* CoNi2Cd3 (P4/mmm, #123), on the lattice of CoNi2Ga3: LDA density of states N(E) averaged over approximately E_F ± 0.2 eV 0.595 states/eV per atom
* ZrNi6Al (P4/mmm, #123), -3% biaxial strain in the (110) plane: LDA density of states N(E) averaged over approximately E_F ± 0.2 eV 0.669 states/eV per atom
* Ag2AsS3 (Imm2, #44), -4.5% biaxial strain in the (100) plane: TM (remark: doubtful: it relaxed to a cell whose proportions differ from the given one's by over 8%) density of states N(E) averaged over approximately E_F ± 0.2 eV 0.673 states/eV per atom, E_strained − E_unstrained 19.95 meV per atom, average in-plane stress (tensile positive) -2.894 GPa
* WC-type tungsten mononitride, +1.8% shear strain between [1-100] and [11-20]: r2SCAN+rVV10 density of states N(E) averaged over approximately E_F ± 0.2 eV 0.493 states/eV per atom, average Fermi velocity 7.379 10⁵ m/s, E_strained − E_unstrained 2.630 meV per atom, shear stress σ_s 4.579 GPa
* Ti2MoSi (P42/mmc, #131): GGA-PBEsol density of states N(E) averaged over approximately E_F ± 0.2 eV 1.298 states/eV per atom, VRH shear modulus G 69.14 GPa, E_VRH 183.8 GPa, elastic tensor component C11 282.5 GPa, elastic tensor component C12 135.0 GPa, elastic tensor component C13 108.5 GPa
* In4NP2Sb (P3m1, #156): HSE density of states N(E) averaged over approximately E_F ± 0.2 eV 0.082 states/eV per atom
* Ta2MoCN2 (Pm): HISS density of states N(E) averaged over approximately E_F ± 0.2 eV 0.103 states/eV per atom
* AlB3P2As2 (P3m1, #156): WC+SOC density of states N(E) averaged over approximately E_F ± 0.2 eV 0.151 states/eV per atom
* ZnLa2 (C2/c, #15), on the lattice of MgLa2: HISS+SOC density of states N(E) averaged over approximately E_F ± 0.2 eV 0.902 states/eV per atom
* ZrMo (P4/nmm, #129): HSE03 density of states N(E) averaged over approximately E_F ± 0.2 eV 0.877 states/eV per atom
* Hf2RuCu (Fm-3m, #225), +1.6% uniaxial strain along [110], other dimensions held: optB88-vdW density of states N(E) averaged over approximately E_F ± 0.2 eV 0.771 states/eV per atom, average Fermi velocity 3.678 10⁵ m/s
* Cr2MoVN4 (P3m1, #156), +2.4% biaxial strain in the (0001) plane, other dimensions held: HSEsol+SOC density of states N(E) averaged over approximately E_F ± 0.2 eV 0.345 states/eV per atom, E_strained − E_unstrained 26.32 meV per atom, average in-plane stress (tensile positive) 19.71 GPa
* AuPt2 (P-3m1, #164): GGA-PBEsol density of states N(E) averaged over approximately E_F ± 0.2 eV 1.188 states/eV per atom, average Fermi velocity 4.147 10⁵ m/s, VRH shear modulus G 52.91 GPa, E_VRH 148.2 GPa, elastic tensor component C11 360.6 GPa, elastic tensor component C12 204.4 GPa
* Au4AgIn (C2/m), -1.6% uniaxial strain along [001]: LDA density of states N(E) averaged over approximately E_F ± 0.2 eV 0.284 states/eV per atom, E_strained − E_unstrained 0.894 meV per atom, applied uniaxial stress (σ > 0 for tension) -0.984 GPa
* Ta3W (P2/m, #10): revTPSS density of states N(E) averaged over approximately E_F ± 0.2 eV 0.998 states/eV per atom, average Fermi velocity 4.871 10⁵ m/s
* ScZrIr2 (Fm-3m, #225): GGA-PBEsol density of states N(E) averaged over approximately E_F ± 0.2 eV 0.778 states/eV per atom, average Fermi velocity 4.845 10⁵ m/s, ħω_p (directional average) 5.974 eV, product of resistivity and electron mean free path, averaged over directions 7.906 10⁻¹⁶ Ω m²